Computed values

formula & system & theory & remark & result \\
\hline
amorphous indium gallium zinc oxide (In:Ga:Zn = 2:3:1 in atomic ratio) with interstitial chlorine & site where it sits as a chloride ion in charge state -1, Cl bonded to Zn at 2.40 Å and In at 2.50 Å, E$_F$ at the CBM, relative to ½Cl$_2$ & DFT (r2SCAN) & a learned potential made the glass; not checked against measurements; one site in one model; includes a lasting rearrangement of the glass & energy required to form the defect in charge state -1 -1.85 eV \\
O interstitial in amorphous Ga-Zn-O (Ga:Zn = 1:5) & site where it relaxes to a peroxide ion at charge 0, O bonded to Zn (2.02, 2.03, 2.10 Å) and its partner O to Zn (1.96, 2.16 Å), E$_F$ at the conduction band bottom, against ½O$_2$ & DFT (r2SCAN) & a learned potential made the glass; not checked against measurements, and a related check on crystals missed; one site in one model & energy required to form the defect in charge state 0 0.67 eV \\
V_O near the a-SiO$_2$/β-Ga$_2$O$_3$($\bar{2}$01) interface & 3.1 Å into the amorphous SiO2 from interface 2, at a site bonded to 2 Si, Fermi level at the VBM of β-Ga2O3, against O2 molecules & DFT (r2SCAN) & one site in one model; not checked against measurements & formation energy of the 0 charge state 5.43 eV \\
near-interface O interstitial in the o-Hf$_{0.5}$Zr$_{0.5}$O$_2$(100)/a-SiO$_2$ stack & 0.2 Å into the orthorhombic Hf0.5Zr0.5O2 from interface 1, bonded to 1 Hf + 2 Zr at charge +1, bonded to 1 Hf + 2 Zr at charge -2, Fermi level at the VBM of orthorhombic Hf0.5Zr0.5O2, against O2 molecules & DFT (r2SCAN) & one site in one model; the defect moves or rebonds away from this site; not checked against measurements & formation energy of the +1 charge state -0.09 eV; formation energy of the 0 charge state 0.88 eV; formation energy of the -1 charge state 2.64 eV; formation energy of the -2 charge state 3.16 eV \\